{"compound": "H3PO4-mediated hydrolytic B-O cleavage of BF2-OSi(OH)3 (a cluster representing borosilicate glass) in water", "system": "microsolvated by 3 extra waters, 1 mol/L etchant, associative route", "method": "ωB97M-V/SMD//B3LYP-D4", "remark": "this method missed its lab check; in ωB97M-V/SMD it lies below a neighboring minimum, so is no barrier from that side", "free energy of the second transition state (2 hydrogen transfers) with respect to the isolated reactants at 25 °C [kJ/mol]": -14.1}
{"compound": "neutral aqueous hydrolysis of SiH(GeH3)(OH)–GeH3 (a cluster mimicking SiGe) at the Si–Ge bond", "system": "microsolvated by 3 additional waters, in pure water, direct adduct-free channel", "method": "r2SCAN-D4/SMD//B3LYP-D4", "remark": "this method missed its lab check; in ωB97M-V/SMD it lies below a neighboring minimum, so is no barrier from that side", "TS2 free energy referenced to the free reactants (H-transfer step, T = 25 °C) [kJ/mol]": 47.0}
{"compound": "the aqueous cleavage of the Si-N bond of Si(OSiH3)(NH2)2-NHSiH3 (a cluster model of silicon oxynitride) by HF2⁻", "system": "3 further explicit waters, etchant at 1 mol/L, associative path", "method": "ωB97M-V/SMD//B3LYP-D4", "remark": "this method missed its lab check; in ωB97M-V/SMD it lies below a neighboring minimum, so is no barrier from that side", "TS2 free energy referenced to the free reactants (H-transfer step, T = 25 °C) [kJ/mol]": 46.0, "Gibbs free energy change at 25 °C from the isolated reactants to the third transition state (transfer of hydrogen) [kJ/mol]": 47.9}
{"compound": "Ga-P bond oxidation in an aqueous medium with Br2 as the oxidizing agent (GaP represented by a GaCl2(H2O)-PH2 cluster)", "system": "multistep oxidation in 1 M etchant with 3 extra explicit solvent waters", "method": "r2SCAN-D4/SMD//B3LYP-D4", "remark": "this method missed its lab check; in ωB97M-V/SMD it lies below a neighboring minimum, so is no barrier from that side; includes the metal's uptake of water; the metal may hold too few waters", "ΔG_TS2 relative to the free reactants (Ga-P breaking, T = 25 °C) [kJ/mol]": -147.6}